{"compound": "(0001)-oriented α-Al2O3 with its surface hydroxylated to 15.3 bridging OH per nm²", "system": "surface O atom (bonded to H and 2 Al, and to N of the adsorbate; donating 2 H bonds to O; level with the adsorbate-free surface's top heavy atom) beside intact adsorbed NH, coverage 0.73 × 10¹⁴ cm⁻²", "method": "HSE06 ΔSCF on r²SCAN+rVV10 geometries", "remark": "at best metastable, as a reacted form is lower", "O 1s core-level binding energy (CLBE, from the surface's pre-adsorption vacuum level, aligned to one measured peak) [eV]": 537.42, "O 1s relative binding energy (substrate line set to zero) [eV]": 3.27}
{"compound": "amorphous SiO2 surface at a coverage of 4.1 OH per nm²", "system": "O atom (in a molecule with no bond to the surface; bonded to C and Si; accepting an H bond from O; one of 2 alike) of intact adsorbed Si(nPr)(OMe)3, coverage 0.69 × 10¹⁴ cm⁻²", "method": "HSE06 ΔSCF on r²SCAN+rVV10 geometries", "remark": "its lab check passed, but had no case like this; one small patch, and a learned potential made the glass; the surface is metastable, as it has a lower form", "O 1s core-level binding energy (CLBE, from the surface's pre-adsorption vacuum level, aligned to one measured peak) [eV]": 538.08, "O 1s relative binding energy (substrate line set to zero) [eV]": -0.09}
{"compound": "clean Cu(111)", "system": "O atom (in OH; bonded to H, and to 3 Cu of the surface) of reacted HO2 (split into OH (on Cu) and O (on Cu)), coverage 1.14 × 10¹⁴ cm⁻²", "method": "PBEsol ΔSCF on r²SCAN+rVV10 geometries", "remark": "other products may be lower", "O 1s binding energy (referenced to the Fermi level, calibrated to one measured line) [eV]": 531.27}
{"compound": "clean amorphous InGaZnO4 surface", "system": "surface O atom (bonded to Ga, Zn and In; 2.0 Å below the surface's top heavy atom)", "method": "HSE06 ΔSCF on r²SCAN+rVV10 geometries", "remark": "its lab check passed, but had no case like this; one small patch, and a learned potential made the glass", "O 1s binding energy (referenced to the vacuum level, calibrated to one measured line) [eV]": 536.05, "O 1s relative binding energy (substrate line set to zero) [eV]": 0.01}
{"compound": "bare Ru(0001)", "system": "O atom (bonded to C, and to Ru of the surface; one of 3 alike) of intact adsorbed tricarbonyl(1,3-cyclohexadiene)ruthenium, coverage 0.99 per nm²", "method": "r²SCAN ΔSCF on r²SCAN+rVV10 geometries", "remark": "its lab check passed, but had no case like this; at best metastable, as a reacted form is lower", "O 1s binding energy (referenced to the Fermi level, calibrated to one measured line) [eV]": 530.87}
{"compound": "H-terminated Si(111) (one H per top-layer Si atom)", "system": "O atom (in H2O4Ru; bonded to H and Ru, and to Si of the surface; one of 2 alike) of reacted RuO4 (split into Ru (on Si), 2 × OH (with H from the slab, on Si) and 2 × O (on Si)), coverage 0.87 × 10¹⁴ cm⁻²", "method": "PBEsol ΔSCF on r²SCAN+rVV10 geometries", "remark": "its lab check passed, but had no case like this; other products may be lower", "O 1s core-level binding energy (CLBE, from the surface's pre-adsorption vacuum level, aligned to one measured peak) [eV]": 537.55}
{"compound": "hydroxylated monoclinic ZrO2(-111), with 4.5 bridging OH per nm²", "system": "surface O atom (bonded to H and Zr, and to Mo of the adsorbate; 0.8 Å above the adsorbate-free surface's top heavy atom) beside intact adsorbed MoO2Cl2, coverage 0.75 per nm²", "method": "r²SCAN ΔSCF on r²SCAN+rVV10 geometries", "remark": "its lab check passed, but had no case like this; a bond of the surface opens", "O 1s core-level binding energy (CLBE, from the surface's pre-adsorption vacuum level, aligned to one measured peak) [eV]": 536.15, "O 1s relative binding energy (substrate line set to zero) [eV]": 1.48, "O 1s XPS shift due to initial-state effects, measured from the substrate's own peak [eV]": 0.38, "O 1s final-state shift vs. the substrate line [eV]": 1.10}
{"compound": "bare (100) face of TiN", "system": "O atom (bonded to 2 H, and to Ti of the surface) of intact adsorbed H2O, coverage 0.86 × 10¹⁴ cm⁻²", "method": "PBEsol ΔSCF on r²SCAN+rVV10 geometries", "remark": "its lab check passed, but had no case like this", "O 1s binding energy (referenced to the Fermi level, calibrated to one measured line) [eV]": 534.08}
{"compound": "bare (110) face of RuAl", "system": "O atom (bonded to C, and to Al of the surface) of intact adsorbed COS, coverage 1.00 × 10¹⁴ cm⁻²", "method": "PBEsol ΔSCF on r²SCAN+rVV10 geometries", "remark": "its lab check passed, but had no case like this; at best metastable, as a reacted form is lower", "O 1s binding energy (referenced to the Fermi level, calibrated to one measured line) [eV]": 530.53}
{"compound": "bare (110) face of NiAl", "system": "O atom (bonded to H and C) of intact adsorbed acetic acid, coverage 1.08 × 10¹⁴ cm⁻²", "method": "PBEsol ΔSCF on r²SCAN+rVV10 geometries", "remark": "its lab check passed, but had no case like this; at best metastable, as a reacted form is lower", "O 1s binding energy (referenced to the Fermi level, calibrated to one measured line) [eV]": 533.60}
{"compound": "hydroxylated monoclinic HfO2(-111), with 2.3 terminal OH and 2.3 bridging OH per nm²", "system": "surface O atom (bonded to Hf, and to Hf of the adsorbate; accepting an H bond from O; level with the adsorbate-free surface's top heavy atom) beside the adsorbed product of the step O-Hf(C5H5)(NMe2)2* + H2O → O-Hf(C5H5)(NMe2)(OH)* + HNMe2 (earlier: HfCp(NMe2)3 binds at O-H and loses NMe2 as HNMe2), coverage 0.76 per nm²", "method": "r²SCAN ΔSCF on r²SCAN+rVV10 geometries", "remark": "its lab check passed, but had no case like this; the product may have lower forms", "O 1s core-level binding energy (CLBE, from the surface's pre-adsorption vacuum level, aligned to one measured peak) [eV]": 534.86, "O 1s relative binding energy (substrate line set to zero) [eV]": -0.34, "O 1s XPS shift due to initial-state effects, measured from the substrate's own peak [eV]": -0.38, "O 1s final-state shift vs. the substrate line [eV]": 0.04}
{"compound": "β-Si3N4(0001) termination carrying 6.0 NH2 + 6.0 NH per nm²", "system": "O atom (in C2F3O2, which has no bond to the surface; bonded to C; accepting an H bond from N; one of 2 alike) of reacted CF3COOH (split into C2F3O2 (with no bond to the surface) and H (on N)), coverage 0.67 × 10¹⁴ cm⁻²", "method": "PBEsol ΔSCF on r²SCAN+rVV10 geometries", "remark": "its lab check passed, but had no case like this; other products may be lower", "O 1s core-level binding energy (CLBE, from the surface's pre-adsorption vacuum level, aligned to one measured peak) [eV]": 535.26}
{"compound": "hydroxylated wz-ZnO(0001) (5.6 μ-OH nm⁻²)", "system": "surface O atom (bonded to 2 Zn, and to Ga of the adsorbate; 0.2 Å above the adsorbate-free surface's top heavy atom) beside the adsorbed product of the step O-GaEt2* + H2O → O-GaEt(OH)* + C2H6 (earlier: GaEt3 binds at O-H and loses Et as C2H6), coverage 0.92 × 10¹⁴ cm⁻²", "method": "r²SCAN ΔSCF on r²SCAN+rVV10 geometries", "remark": "its lab check passed, but had no case like this; the slab has an unscreened polarization field; the slab's own field lowers the top's lines by roughly 0.2 eV against the substrate's; the product may have lower forms", "O 1s core-level binding energy (CLBE, from the surface's pre-adsorption vacuum level, aligned to one measured peak) [eV]": 532.56, "O 1s relative binding energy (substrate line set to zero) [eV]": -0.72, "O 1s XPS shift due to initial-state effects, measured from the substrate's own peak [eV]": -0.91}
{"compound": "gaseous bis(1-dimethylamino-2-methyl-2-propoxo)nickel (Ni(dmamp)2)", "system": "O atom (bonded to C and Ni; one of 2 alike), isolated molecule", "method": "RPBE ΔSCF on r²SCAN+rVV10 geometries", "remark": "its lab check passed, but lacked some of these elements", "O 1s binding energy (referenced to the vacuum level, calibrated to one measured line) [eV]": 534.93, "oxygen 1s core-electron binding energy shift (ΔCEBE) from O bonded to 2 H in gaseous H2O [eV]": -4.97}
{"compound": "amorphous Al2O3 on SnO(001)", "system": "mean line of the regular O atoms inside the SnO in a stack", "method": "PBEsol ΔSCF on HSE06+D3(BJ) geometries", "remark": "one small model of the interface", "oxygen 1s core-electron binding energy (ref. SnO VBM, single-line experimental calibration) [eV]": 530.59}
{"compound": "Ir(111) with a quarter monolayer of O adsorbed at fcc hollows in a (2×2) pattern", "system": "O atom (bonded to C, and to Ir of the surface) of intact adsorbed acetone, coverage 0.98 × 10¹⁴ cm⁻²", "method": "PBEsol ΔSCF on r²SCAN+rVV10 geometries", "O 1s binding energy (referenced to the Fermi level, calibrated to one measured line) [eV]": 532.01}